Computed values

[r²SCAN] monoclinic BaY2Si3O10 (space group No. 11): second-order elastic constant C11 = 157 GPa, second-order elastic constant C12 = 71.4 GPa, second-order elastic constant C13 = 72.3 GPa, second-order elastic constant C22 = 132 GPa, second-order elastic constant C23 = 57.5 GPa, second-order elastic constant C33 = 225 GPa
[r²SCAN] monoclinic intermetallic Ir2Zn6Ga (space group No. 12): Bader partial charge averaged over Ir sites = -1.01 e, Bader partial charge averaged over Zn sites = 0.24 e, Bader partial charge averaged over Ga sites = 0.58 e
[r²SCAN] monoclinic Na2SnTeO6 (space group No. 14): electron effective mass me* along the b direction = 0.46 m_0, electron effective mass at 3° from c* = 0.49 m_0, electron effective mass me* at 3° from a = 0.55 m_0
[r²SCAN] Ba3YAl8 (space group R3m): first-neighbor distance r(Al–Al) = 2.87 Å, closest Y–Al contact distance = 3.36 Å, closest Ba–Al contact distance = 3.38 Å
[r²SCAN] rhombohedral CoCr2GeO6 (space group No. 146): mean Co spin moment together with the spin it induces in its surroundings = 2.92 μ_B
[r²SCAN] tetragonal intermetallic RhAg2Zn5 (space group No. 139): Bader partial charge averaged over Rh sites = -0.72 e, Bader partial charge averaged over Ag sites = -0.23 e, Bader partial charge averaged over Zn sites = 0.24 e
[r²SCAN] TiHg2Cd (space group P4/mmm): magnetization M = 0.4 Bohr magnetons per atom
[r²SCAN] Sc2CuAg (space group P4/mmm): product of resistivity and electron mean free path along the least favourable axis = 10.3 ×10⁻¹⁶ Ω m²
[r2SCAN+U] orthorhombic Na2UF6 (sodium uranium fluoride) (space group No. 71): E_hull = 12 meV/atom, mass per unit volume = 5.30 g/cc; vs experimental value: density 5.06 g/cm³ (γ, orthorhombic, X-ray diffraction)
[r²SCAN] orthorhombic intermetallic V3Fe5 (space group No. 65): L* = 77, CIELAB a* (+ red, − green) = 0.00, b* value = -2, CIELAB chroma = 2
[HSE] trigonal RbMnIO6 (space group No. 149): calculated Eg = 4.1 eV
[HSE] LuCmN2 (space group R-3m): calculated Eg = 0.0 eV
[HSE] InSn2Bi (space group I-42d): calculated band gap in the presence of spin-orbit coupling = 0.00 eV
[r²SCAN] cubic Laves phase HoRh2: reflectance at 450 nm = 61 %, reflectance at 550 nm = 61 %, reflectance at 633 nm = 69 %, reflectance at 650 nm = 69 %
[r²SCAN] monoclinic K3CrRh2Se6 (potassium chromium rhodium selenide) (space group No. 12): closest Rh–Se contact distance = 2.54 Å, closest Cr–Se contact distance = 2.57 Å, closest K–Se contact distance = 3.22 Å
[r²SCAN] GdTaO4 (space group I41/a): mean Gd spin moment together with the spin it induces in its surroundings = 7 μ_B
[r2SCAN+U] monoclinic Rb4K2Fe2O5 (rubidium potassium iron oxide) (space group No. 12): second-order elastic constant C11 = 58.9 GPa, second-order elastic constant C12 = 25.9 GPa, second-order elastic constant C13 = 29.5 GPa, second-order elastic constant C22 = 58.5 GPa, second-order elastic constant C23 = 25.9 GPa, second-order elastic constant C33 = 53.7 GPa
[r2SCAN+U] rhombohedral Ca3Cd3CoO8 (calcium cadmium cobalt oxide) (space group No. 166): E_f = -2.0 eV/atom
[r2SCAN+rVV10] triclinic C6H11Cd2Cl5N2O3 (space group No. 2): bulk-to-shear modulus ratio = 2.37, vl = 3.33 km/s, shear wave velocity = 1.73 km/s, mean acoustic wave velocity = 1.94 km/s, T_Debye = 247 K, minimum phonon thermal conductivity = 0.70 W/mK
[HSE] Y3MgAlS7 (space group P63): calculated minimum vertical gap between the valence and conduction bands = 3.84 eV, calculated band gap in the presence of spin-orbit coupling = 3.48 eV
[r2SCAN+rVV10] monoclinic CsSc2Cl7 (cesium scandium chloride) (space group No. 11): number of electrons in occupied 5p states per Cs atom = 6.0, DOS-weighted average of E − E_VBM over occupied Cs 5p states = -5.74 eV, number of electrons in occupied 3d states per Sc atom = 1.5, number of electrons in occupied 3p states per Cl atom = 5.5, DOS-weighted average of E − E_VBM over occupied Cl 3p states = -1.46 eV
[r²SCAN] tetragonal ScNiRhSi2 (scandium nickel rhodium silicide) (space group No. 119): first-neighbor distance r(Si–Si) = 2.31 Å, closest Ni–Si contact distance = 2.32 Å, closest Rh–Si contact distance = 2.32 Å, closest Sc–Si contact distance = 2.95 Å
[r²SCAN] orthorhombic SrAuZn2Si (strontium gold zinc silicide) (space group No. 44): reflectance at 450 nm = 53 %, reflectance at 550 nm = 55 %, reflectance at 633 nm = 58 %, reflectance at 650 nm = 58 %
[r2SCAN+rVV10] cubic intermetallic Y4Bi3 (space group No. 220): Bader partial charge averaged over Y sites = 1.43 e, Bader partial charge averaged over Bi sites = -1.91 e